According to LDA, BaZrO₃ perovskite with 2 Sc on Zr sites and 1 oxygen vacancy per 8 f.u. (lowest arrangement found, stress-free, space group Amm2, pseudocubic axes a ≤ b ≤ c, single domain at 0 K and fixed strain) (remark: not checked against measurements; functionals disagree on whether it's polar; the cell is polar, so this may be a frozen ferroelectric's response) has a large-signal permittivity along c over ±1 MV/cm of 45.7, an electric-field-induced polarisation in the c direction at 1 MV/cm of 3.96 μC/cm2 and an energy storage density at 1 MV/cm along c of 1.98 J/cm³.
According to GGA-PBEsol, vanadium-doped TiO₂ (anatase) with titanium vacancies (Ti sites per 16 f.u.: 4 substituted, 1 empty) (lowest arrangement found, stress-free, space group C2, the ideal anatase cell's axes a ≤ b, single domain at 0 K and fixed strain) (remark: the same calculation in r2SCAN+rVV10 missed its lab check; the cell is polar, so this may be a frozen ferroelectric's response) has a differential permittivity along b averaged over fields from −1 to +1 MV/cm of 81.6, an induced polarization along b at 1 MV/cm (stiffer sense) of 6.15 μC/cm2, a Wst (1 MV/cm, E ∥ b, stiffer sense) of 2.79 J/cm³, an induced polarization along b at 1 MV/cm for the field polarity with the larger response of 8.12 μC/cm2 and a b-axis energy storage density (ESD) at 1 MV/cm in the softer sense of 2.67 J/cm³.
At the GGA-PBEsol level, the Ca₄Ti₃O₁₀ member of the Ruddlesden-Popper homologous series ((001) film at +2% biaxial strain, space group Pc, the ideal Ruddlesden-Popper cell's axes a ≤ b, single domain at 0 K and fixed strain) (remark: the same calculation in r2SCAN+rVV10 missed its lab check; the Ruddlesden-Popper cell can't hold tilts that may lower it; the cell is polar, so this may be a frozen ferroelectric's response) shows an out-of-plane εr between E = −1 and +1 MV/cm of 30.9, a P_ind normal to the film (E = 1 MV/cm, stiffer sense) of 2.62 μC/cm2 and a volumetric energy storage density (ESD) at 1 MV/cm across the film thickness in the stiffer bias polarity of 1.31 J/cm³.
According to LDA, the 8-formula-unit SrTiO₃ perovskite supercell with 4 Ba substituted for Sr and 4 Hf for Ti (one quasi-random cell, stress-free, space group Cc, pseudocubic axes a ≤ b ≤ c, single domain at 0 K and fixed strain) (remark: the same calculation in r2SCAN+rVV10 missed its lab check; seems to include a switch that may be irreversible; the cell is polar, so this may be a frozen ferroelectric's response; omits the quantum motion that keeps real SrTiO3 non-polar) has a dielectric constant along a between fields of ±1 MV/cm of 131, a field-induced polarization along a at 1 MV/cm (stiffer sense) of 4.93 μC/cm2, an energy-storage density W at E = 1 MV/cm (E ∥ a, stiffer sense) of 2.40 J/cm³, a polarization change ΔP along a under 1 MV/cm applied in the dielectrically softer sense of 18.05 μC/cm2 and a Wst (1 MV/cm, E ∥ a, softer sense) of 6.48 J/cm³.
At the GGA-PBEsol level, the 8-formula-unit BaTiO₃ perovskite supercell with 4 La substituted for Ba and 4 Al for Ti (one quasi-random cell, stress-free, space group Cc, pseudocubic axes a ≤ b ≤ c, single domain at 0 K and fixed strain) (remark: the same calculation in r2SCAN+rVV10 missed its lab check) shows a large-signal permittivity along c over ±1 MV/cm of 105, a P_ind (1 MV/cm, c axis, stiffer polarity) of 8.75 μC/cm2, an energy-storage density W at E = 1 MV/cm (E ∥ c, stiffer polarity) of 4.14 J/cm³, a change in c-axis polarization on applying 1 MV/cm along c with the softer polarity of 9.68 μC/cm2 and a stored energy density at 1 MV/cm along c (softer field polarity) of 4.26 J/cm³.
According to GGA-PBEsol, the 8-formula-unit SrZrO₃ perovskite supercell with 1 Ga substituted for Zr and 1 F for O (lowest arrangement found, stress-free, space group P1, pseudocubic axes a ≤ b ≤ c, single domain at 0 K and fixed strain) (remark: not checked against measurements; the cell is polar, so this may be a frozen ferroelectric's response) has a large-signal permittivity along c over ±1 MV/cm of 38.0, a P_ind (1 MV/cm, c axis, stiffer polarity) of 3.26 μC/cm2, an energy-storage density W at E = 1 MV/cm (E ∥ c, stiffer polarity) of 1.62 J/cm³, a change in c-axis polarization on applying 1 MV/cm along c with the softer polarity of 3.30 μC/cm2 and a stored energy density at 1 MV/cm along c (softer field polarity) of 1.65 J/cm³.
According to LDA, Be-substituted rocksalt MgO (8 Be_Mg per 16-f.u. cell) (lowest arrangement found, stress-free, space group I41/a, pseudocubic axes a ≤ b ≤ c, single domain at 0 K and fixed strain) (remark: not checked against measurements; the rock-salt cell is probably only metastable; the rock-salt cell is far from its ideal form; r2SCAN+rVV10 misses the rise in permittivity seen in real (Be,Mg)O films) has a large-signal permittivity along c over ±1 MV/cm of 8.41, an electric-field-induced polarisation in the c direction at 1 MV/cm of 0.66 μC/cm2 and an energy storage density at 1 MV/cm along c of 0.33 J/cm³.
According to GGA-PBEsol, a (110) SrTiO₃/SrHfO₃ perovskite SL (2 and 2 cation planes in turn, stress-free, space group Pc, pseudocubic axes a ≤ b, single domain at 0 K and fixed strain) (remark: the same calculation in r2SCAN+rVV10 missed its lab check; the cell is polar, so this may be a frozen ferroelectric's response; omits the quantum motion that keeps real SrTiO3 non-polar) has a cross-plane relative permittivity εr between applied fields of ±1 MV/cm of 66.4, a P(1 MV/cm) − P(0) normal to the layers of 5.79 μC/cm2 and a volumetric energy density on charging to 1 MV cm⁻¹ perpendicular to the layer planes of 2.88 J/cm³.